Computed values

When La2LuScO6 (P3m1, trigonal) is calculated with GGA-PBEsol (remark: doubtful: the cell is unstable against strain in DFT), the C11 is 208.6 GPa, the C12 is 156.8 GPa, the C13 is 86.22 GPa, the C33 is 148.7 GPa and the C44 is 66.84 GPa.
We ran PET-OMAD-S (machine-learned potential) on CaIn2Si2 (P4mm, tetragonal) and found that its C11 is 69.72 GPa, its C12 is 29.28 GPa, its C13 is 23.74 GPa, its C33 is 62.20 GPa and its C44 is -2.50 GPa.
We ran PET-OMAD-S (machine-learned potential) on In2GaSn3 (I-4m2) (remark: doubtful: the cell is unstable against strain in DFT) and found that its C11 is -40.07 GPa, its C12 is 156.5 GPa, its C13 is 33.11 GPa, its C33 is 85.97 GPa and its C44 is -1.62 GPa.
When TiMoC (P3m1, trigonal) is calculated with GGA-PBEsol (remark: doubtful: the cell is unstable against strain in DFT), the C11 is 422.9 GPa, the C12 is 159.1 GPa, the C13 is 123.7 GPa, the C33 is 415.4 GPa and the C44 is 3.43 GPa.
We ran MACE-MPA-0 (machine-learned potential) on CaAg4Bi2 (R-3m, rhombohedral) and found that its C11 is 76.75 GPa, its C12 is 39.88 GPa, its C13 is 26.32 GPa, its C33 is 65.80 GPa and its C44 is 4.09 GPa.
When TiTaC (P3m1, trigonal) is calculated with GGA-PBEsol (remark: doubtful: the cell is unstable against strain in DFT), the C11 is 428.0 GPa, the C12 is 106.0 GPa, the C13 is 92.28 GPa, the C33 is 395.1 GPa and the C44 is -63.94 GPa.
When RuVO3 (R3c, rhombohedral) is calculated with PET-OMat-S (machine-learned potential), the C11 is -572.4 GPa, the C12 is 898.4 GPa, the C13 is 185.3 GPa, the C33 is 257.9 GPa, the C44 is 105.5 GPa and the frequency of the highest optical mode at Γ in the computed cell is 563.5 cm⁻¹.
When In (I4/mmm) is calculated with PET-MAD-S 1.6 (machine-learned potential), the C11 is 41.09 GPa, the C12 is 35.39 GPa, the C13 is 35.50 GPa, the C33 is 48.49 GPa and the C44 is 3.69 GPa. In the lab, it shows a C11 of 45.3 GPa (tetragonal, single crystal), a C12 of 40 GPa (single crystal), a C13 of 40.5 GPa (single crystal, 293 K), a C33 of 44.4 GPa (single crystal, 293 K) and a C44 of 6.55 GPa (single crystal, 293 K).
We ran GGA-PBEsol on ZrSiC2 (R3m, rhombohedral) (remark: doubtful: the cell is unstable against strain in DFT) and found that its C11 is 283.3 GPa, its C12 is 94.07 GPa, its C13 is 98.30 GPa, its C33 is 363.1 GPa and its C44 is -17.62 GPa.
We ran PBE+D3(BJ) on Hf2ZrSnO8 (I-42m, tetragonal) (remark: doubtful: the cell is unstable against strain in DFT) and found that its C11 is 419.3 GPa, its C12 is 136.3 GPa, its C13 is 82.53 GPa, its C33 is 285.0 GPa and its C44 is 23.36 GPa.
When Ag (Im-3m) is calculated with MACE-MPA-0 (machine-learned potential), the C11 is 76.20 GPa, the C12 is 81.25 GPa and the C44 is 56.65 GPa.
We ran GGA-PBEsol on zinc-blende GaSb (F-43m) and found that its C11 is 78.45 GPa and its C12 is 36.18 GPa. Experimentally, it has a C11 of 88.34 GPa (cubic) and a C12 of 40.33 GPa (cubic, single crystal, 298 K).
When Ge2SbAuTe5 (P3m1, trigonal) is calculated with PET-OMAD-S (machine-learned potential), the C11 is 63.07 GPa, the C12 is 64.92 GPa, the C13 is 48.72 GPa, the C33 is 77.75 GPa and the C44 is -21.34 GPa.
When HfSiC2 (R3m, rhombohedral) is calculated with GGA-PBEsol (remark: doubtful: the cell is unstable against strain in DFT), the C11 is 295.0 GPa, the C12 is 97.26 GPa, the C13 is 99.33 GPa, the C33 is 373.9 GPa and the C44 is -10.82 GPa.
When RuFe2Ni (P4/mmm, tetragonal) is calculated with MACE-MPA-0 (machine-learned potential) (remark: doubtful: the cell is unstable against strain in DFT), the C11 is 199.7 GPa, the C12 is 202.0 GPa, the C13 is 141.9 GPa, the C33 is 227.4 GPa and the C44 is 120.8 GPa.
We ran SevenNet-0 (machine-learned potential) on Zr2FeB2 (P4/mbm, tetragonal) and found that its C11 is 178.2 GPa, its C12 is 179.9 GPa, its C13 is 154.7 GPa, its C33 is 289.2 GPa and its C44 is 65.88 GPa.
When Mo2P2O (R-3m, rhombohedral) is calculated with PET-MAD-S 1.6 (machine-learned potential), the C11 is 182.9 GPa, the C12 is 175.7 GPa, the C13 is 32.13 GPa, the C33 is 353.9 GPa and the C44 is 31.33 GPa.
We ran MACE-MPA-0 (machine-learned potential) on SnPbZrTiO6 (R3m, rhombohedral) and found that its C11 is 197.8 GPa, its C12 is 100.6 GPa, its C13 is 54.46 GPa, its C33 is 172.1 GPa, its C44 is 6.86 GPa and its frequency of the highest optical mode at Γ in the computed cell is 753.9 cm⁻¹.
When W2NiCuAl4 (P4/mmm, tetragonal) is calculated with MACE-MPA-0 (machine-learned potential), the C11 is 202.8 GPa, the C12 is 207.0 GPa, the C13 is 131.8 GPa, the C33 is 292.7 GPa and the C44 is 68.81 GPa.
When LiAg2In2 (R-3m) is calculated with PET-MAD-S 1.6 (machine-learned potential), the C11 is 75.46 GPa, the C12 is 52.73 GPa, the C13 is 33.25 GPa, the C33 is 102.6 GPa, the C44 is 11.20 GPa and the frequency of the highest optical mode at Γ in the computed cell is 278.2 cm⁻¹.
We ran GGA-PBEsol on Mg3P2O8 (R-3m, rhombohedral) (remark: doubtful: the cell is unstable against strain in DFT) and found that its C11 is 242.2 GPa, its C12 is 88.07 GPa, its C13 is 96.60 GPa, its C33 is 337.7 GPa and its C44 is -90.27 GPa.
We ran EAM (force field) on TiCuAl4 (P4/nmm) (remark: doubtful: it relaxed to a cell whose proportions differ from the given one's by over 8%) and found that its C11 is 59.74 GPa, its C12 is 116.0 GPa, its C13 is 75.45 GPa, its C33 is 89.51 GPa and its C44 is 3.94 GPa.
We ran GGA-PBE on MnPdNiAl (P4mm, tetragonal) and found that its C11 is 162.4 GPa, its C12 is 129.2 GPa, its C13 is 143.2 GPa, its C33 is 155.2 GPa, its C44 is 94.20 GPa and its Hill-averaged Poisson ratio is 0.380.
We ran PBE+D3(BJ) on PbSiN2 (P3m1, trigonal) (remark: doubtful: the cell is unstable against strain in DFT) and found that its C11 is 260.7 GPa, its C12 is 82.19 GPa, its C13 is 4.32 GPa, its C33 is 60.93 GPa and its C44 is -9.33 GPa.
We ran PET-OMat-S (machine-learned potential) on Ni4AuCuSn2 (R-3m, rhombohedral) and found that its C11 is 228.1 GPa, its C12 is 119.9 GPa, its C13 is 99.67 GPa, its C33 is 228.7 GPa and its C44 is 23.90 GPa.
When Rb2AgInBr6 (Fm-3m) is calculated with GGA-PBE (remark: doubtful: the cell is unstable against strain in DFT), the C11 is 11.05 GPa, the C12 is 28.43 GPa and the C44 is 7.79 GPa.
We ran MACE-MPA-0 (machine-learned potential) on LiBiO3 (R-3) and found that its C11 is 149.6 GPa, its C12 is 69.44 GPa, its C13 is 13.41 GPa, its C33 is 71.82 GPa, its C44 is 0.66 GPa and its frequency of the highest optical mode at Γ in the computed cell is 557.8 cm⁻¹.
We ran EAM (force field) on TaWCo6 (P-6m2, hexagonal) and found that its C11 is 127.9 GPa, its C12 is 388.1 GPa, its C13 is 144.2 GPa, its C33 is 355.1 GPa and its C44 is 47.17 GPa.
When CaZrAl2Pb2 (I4mm) is calculated with DFT-LDA, the C11 is 116.9 GPa, the C12 is 63.86 GPa, the C13 is 35.96 GPa, the C33 is 113.0 GPa and the C44 is -5.93 GPa.
We ran PET-MAD-S 1.6 (machine-learned potential) on silver indium diselenide (P4/nmm, tetragonal) and found that its C11 is 84.63 GPa, its C12 is 40.85 GPa, its C13 is 41.33 GPa, its C33 is 87.84 GPa and its C44 is -5.53 GPa.
We ran MACE-MPA-0+D3(BJ) (machine-learned potential) on lanthanum lutetium oxide (P3m1, trigonal) (remark: doubtful: the cell is unstable against strain in DFT) and found that its C11 is 181.7 GPa, its C12 is 159.6 GPa, its C13 is 85.72 GPa, its C33 is 169.8 GPa and its C44 is 59.98 GPa.
We ran GGA-PBE on Li2PNO6 (R32, rhombohedral) and found that its C11 is 68.94 GPa, its C12 is 37.43 GPa, its C13 is 8.40 GPa and its C33 is 60.51 GPa.